formula & space group & case & functional & volume [Å³ per atom] \\
\hline
AgIn3As2S2 & P-4m2 & at 1.5 GPa & rSCAN & 25.8 \\